DFT results

Crystal & Symmetry & Case & Theory & Remark & Result \\
\hline
aqueous-phase rupture of the Mo–O linkage in MoO2(OH)-OMoO2OH, a cluster mimicking MoO3, by a pair of HF molecules & - & 1 M pre-complexed etchant, +3 explicit H2O, new metal-ligand bond forms first & ωB97M-V/SMD//B3LYP-D4 & this method missed its lab check; the metal has fewer neighbors than in many solids, so may react far more easily than its film; the metal may hold too few waters; ωB97M-V's barriers on metals are below measured ones; forms with a further bridge, which can be much lower, were left out & electronic part (gas phase) of the Gibbs activation barrier at 25 °C -11.1 kJ mol⁻¹; continuum solvation component of the Gibbs free energy barrier at 25 °C -22.5 kJ mol⁻¹; zero-point component ΔE_ZPE of the Gibbs activation energy at 25 °C 11.6 kJ mol⁻¹; thermal correction to ΔH‡ at 25 °C (ZPE not included) -3.6 kJ mol⁻¹; entropy term (-TΔS) of the free energy barrier at 25 °C 64.9 kJ mol⁻¹ \\
reaction of adsorbed CH3OH with adsorbed F to give adsorbed CH3O and adsorbed HF on Mo(110) pre-covered with 10.7 F atoms per nm² & - & periodic surface cell of 1.12 square nanometres & r²SCAN+rVV10//rev-vdW-DF2 & the same calculation in rev-vdW-DF2 missed its lab check on clean surfaces' barriers; the layer has a lower arrangement that the search missed & transition-state energy relative to that on the clean surface, both referenced to the gas phase -0.02 eV \\
Ta(CH3)3Cl(a) → Ta(CH3)3(a) + Cl(a) on the Si-terminated (10-12) face of TaSi2 & - & - & r²SCAN+rVV10//rev-vdW-DF2 & the same calculation in rev-vdW-DF2 missed its lab check & barrier height from the adsorbed reactant to the transition state 0.35 eV \\
low-density amorphous structure of InGaZnO4 at 5.53 grams per cubic centimetre & - & O atom (bonded to 1 In, 2 Ga and 1 Zn at 1.90 to 2.36 Å), sample 8, generated by quenching, no defect introduced & r²SCAN with semicore states & such values missed their lab check; a learned potential made the glass & oxygen-17 quadrupolar coupling C_Q -2.40 MHz \\
the aqueous cleavage of the In-O bond of In(OH)2(H2O)-OZn(OH)(H2O)2 (a cluster model of an oxide of In, Ga, Zn or Sn, such as IGZO or ITO) by OH⁻ & - & 3 further explicit waters, etchant at 1 mol/L, hydrolysis & LC-ωPBE-D3(BJ)/SMD//B3LYP-D4 & this method missed its lab check; includes the metal's uptake of water; the metal may hold too few waters; forms with a further bridge, which can be much lower, were left out & complexation free energy at 25 °C (reactant complex minus separated reactants) -28.2 kJ mol⁻¹; G(TS) − ΣG(isolated reactants) for In–O bond cleavage at 25 °C 8.6 kJ mol⁻¹; Gibbs free energy change from the separated reactants to the product complex at 25 °C -14.2 kJ mol⁻¹ \\
7 at.% F-doped silica glass (SiOF) modeled as Si36F8O68 & - & reaction Si-F + H2O → Si-OH + HF of one molecule with one Si-F bond, one representative site, reacting bond 1.58 Å, attacked Si coordinated by F (1.58 Å) and 3 O (1.60, 1.61, 1.61 Å), leaving F by 1 Si & r²SCAN on r²SCAN+rVV10 geometries & the same calculation in r2SCAN+rVV10 missed its lab check on reaction energies; the glass is a bond-switching model & reaction energy E_rxn (w.r.t. the isolated molecule and bare glass, by-product outgassed, negative if downhill) 0.34 eV \\
single Ag adatom on clean AlN(10-10) & - & - & transition-state theory on rev-vdW-DF2 with r²SCAN+rVV10's prefactor & the same calculation in r2SCAN+rVV10 missed its lab check on barriers & jump rate per path in the next-easiest direction after the easiest at 25 °C 18000 s⁻¹; jump rate per path in the next-easiest direction after the easiest at 100 °C 830000 s⁻¹; jump rate per path in the next-easiest direction after the easiest at 250 °C 6.7e+07 s⁻¹; jump rate per path in the next-easiest direction after the easiest at 400 °C 7.6e+08 s⁻¹ \\
Cl⁻ + GaHCl⁺ ion-pair channel of gas-phase GaHCl2 under electron impact & - & - & r²SCAN-D4//ωB97X-D3(BJ) & not checked against measurements & reaction threshold energy from thermochemistry at 0 K 8.39 eV \\
V & Im-3m, #229 & C–vacancy complex, equilibrated vacancies, P_CH4 = P_H2 = 1 bar, provided no compound phase forms & r²SCAN+rVV10 on rescaled r²SCAN geometries & not checked against measurements; run without spin, though r2SCAN would give the crystal moments & log10 of the carbon solubility (atoms per host atom) at 100 °C -19.2; log10 of the carbon solubility (atoms per host atom) at 400 °C -7.7; log10 of the carbon solubility (atoms per host atom) at 800 °C -2.2 \\
gas-phase dissociative ionization e⁻ + Nb(NtBu)Cl2 → NbCl2⁺ + NtBu + 2 e⁻ & - & - & PBE0-D3(BJ)//ωB97X-D3(BJ) & not checked against measurements & reaction threshold energy from thermochemistry at 0 K 13.26 eV \\
adatom of O on free-standing monolayer WS2 (2H) under 2% biaxial compression & - & - & rev-vdW-DF2 & such values missed their lab check & (0/1-) level relative to the valence band maximum 2.15 eV; (0/1-) level's depth below the conduction band minimum -0.28 eV; CTL (0/-1) w.r.t. vacuum -3.69 eV \\
amorphous InGaZnO_x (In/Ga/Zn molar ratio 1/2/1) & - & In atom (neighbours O at 2.10, 2.12, 2.15, 2.17, 2.20 and 2.37 Å; nearest metal Zn at 2.89 Å; 5.36 Å from the defect) at an O vacancy holding one H (charge 0; as H on metal; the missing O was bonded to 2 In and 1 Ga; nearest metals Zn at 1.7 Å, Ga at 1.9 Å, In at 2.4 Å, In at 2.5 Å and In at 3.8 Å) & HSE06 on r²SCAN geometries & not checked against measurements; a learned potential made the glass; it may ionize in a larger cell; this method's Ga and In couplings were 30 to 70% too small in two measured radicals; the isotropic part lacks core polarization; this form is never the stable one in HSE06 & isotropic hyperfine interaction with the indium-115 nucleus 167 MHz; principal ¹¹⁵In hyperfine coupling constant of least magnitude 163 MHz; principal hyperfine parameter Aii of ¹¹⁵In (second largest in magnitude) 163 MHz; A_max(¹¹⁵In) (hyperfine principal value of largest magnitude) 176 MHz \\
SiC (polytype 4H, P63mc) with 7.6×10²⁰ cm⁻³ of Sb impurities at 1.56% occupancy of the C sublattice & - & dopants: neutral and periodic, site: hexagonal, neighbors: 4 Si, lattice: undoped r2SCAN, site symmetry: 3m, SOC: off & TASK on r²SCAN geometries & not checked against measurements; another form is close in energy, and other methods may prefer it; the valence band edge is ill-defined & calculated centre of gravity of the impurity band in the band gap above the top of the valence band 0.24 eV; calculated minimum energy E_min of the impurity-derived gap states (vs. VBM) 0.13 eV; calculated upper edge of the in-gap impurity band relative to the VBM 0.37 eV; fractional occupation of the impurity band in the band gap 100 %; proportion of the impurity-induced gap states residing on antimony 27 %; contribution of the atoms neighboring Sb to the in-gap impurity band 10 % \\
zinc-blende Si0.5Ge0.5 & - & carbon interstitial defect (C_i), an ordered alloy, charge -1, spin 1/2, about Cs symmetry, nucleus: Si with 4 Ge at 2.38 to 2.40 Å, 5.74 Å from the atom with the most spin, mean of 4 alike & DD-PBE0 on HSE06 geometries & - & integrated spin magnetization in the atom's Voronoi volume 0.015 electrons \\
adlayer of dmap on Si-terminated NiSi2(111) & - & 1.15 nm² cell, dmap: 1-dimethylamino-2-propoxide & rev-vdW-DF2 & not checked against measurements & average formation energy per adsorbate at a coverage of 0.9 nm⁻², relative to gas-phase CH4, H2O, NH3 and H2 2.63 eV; average formation energy per adsorbate at a coverage of 1.7 nm⁻², relative to gas-phase CH4, H2O, NH3 and H2 2.64 eV; average formation energy per adsorbate at a coverage of 2.6 nm⁻², relative to gas-phase CH4, H2O, NH3 and H2 2.79 eV; average formation energy per adsorbate at a coverage of 3.5 nm⁻², relative to gas-phase CH4, H2O, NH3 and H2 3.12 eV; average formation energy per adsorbate at a coverage of 4.3 nm⁻², relative to gas-phase CH4, H2O, NH3 and H2 3.43 eV; average formation energy per adsorbate at a coverage of 5.2 nm⁻², relative to gas-phase CH4, H2O, NH3 and H2 3.80 eV \\
CH2CO* dissociation to CHCO* + H* at the (10-15) surface of ruthenium & - & - & r²SCAN+rVV10//rev-vdW-DF2 & not checked against measurements & surface reaction energy ΔE, each adsorbate in its own cell -0.40 eV \\
gaseous HfCpBr3 & - & name: tribromo(cyclopentadienyl)hafnium & binary-encounter-Bethe (BEB) theory on Hartree-Fock orbitals with an ωB97M-V threshold & not checked against measurements; Hartree-Fock's electronic state may differ from DFT's & σ_max (total electron-impact ionization) 25.2 Å²; energy of the electron-impact ionisation cross-section maximum 68 eV \\
SiCl3CH3* dissociation to SiCl2CH3* + Cl* at the (111) surface of nickel & - & - & r²SCAN+rVV10//rev-vdW-DF2 & not checked against measurements & surface reaction energy ΔE, each adsorbate in its own cell -1.79 eV \\
single N-for-O substitution in an amorphous oxide with cation composition In:Ga:Zn = 4:2:3 & - & on O site, pre-defect bond distances to Ga/Zn/In = 1.80/1.89/2.14 Å & DD-PBE0 & a learned potential made the glass; not checked against measurements, and a related check on crystals missed; a single hole may be bound too weakly; one site in one model & (1+/0) level's depth below the conduction band minimum 1.13 eV; (0/1-) level's depth below the conduction band minimum 1.41 eV; (1+/0) level relative to the valence band maximum 1.96 eV; (0/1-) level relative to the valence band maximum 1.68 eV \\
N solute atom at the [1-10]-axis Σ3 symmetric tilt CSL boundary on the (111) plane of bcc W & - & A = 0.70 nm² per solute & RPBE & the same calculation in r2SCAN missed its lab check & solute trapping energy at the most stable trap site relative to an interstitial site in bulk W, negative if trapped -2.97 eV \\
the reaction Ti(N(CH3)2)3Cp(g) + 2 SiH2Cl2(g) → TiSi2(s) + CpH(g) + 3 CH3NCH2(g) + H2(g) + 4 HCl(g) & - & - & ωB97M-V with measured sublimation enthalpies and rev-vdW-DF2's formation energy of the solid & this method missed its lab check & reaction enthalpy ΔH at T = 298 K 6.02 eV \\
4H-SiC & - & carbon vacancy next to a hydrogen interstitial defect (V_C–H_i), 4H polytype, charge state +1, point group Cs & DFT (r2SCAN) & may depend on the cell's size and k-points & smallest bond length r(H–Si) at the defect centre 1.569 Å; net spin magnetic moment 0 μB \\
amorphous InGaZnO_x (In/Ga/Zn molar ratio 2/1/2) & - & Zn atom (bonded to 4 O at 1.92 to 2.04 Å), sample 2, generated by quenching, no defect introduced & LAK on r²SCAN geometries & such values missed their lab check; a learned potential made the glass; the sign means little, as η is near 1 & zinc-67 quadrupolar coupling C_Q -17.3 MHz \\
reaction of F⁻ with the GeH(GeH3)2–H cluster model of Ge that breaks the Ge–H bond in water & - & no further explicit waters, etchant at 1 mol/L, direct path with no adduct & LC-ωPBE-D3(BJ)/SMD//B3LYP-D4 & this method missed its lab check; rough, as its top isn't a saddle; with so few waters the separated reactants lie too high, so the etchant seems too reactive; ωB97M-V's barriers for Ge and SiGe are far above those from measured etch rates & overall free-energy barrier ΔG‡ (25 °C, largest climb from the reactants or any earlier minimum) 125.5 kJ mol⁻¹; base-10 logarithm of the per-bond Eyring rate in s⁻¹ at 25 °C and an etchant concentration of 1 mol L⁻¹ -9.2 \\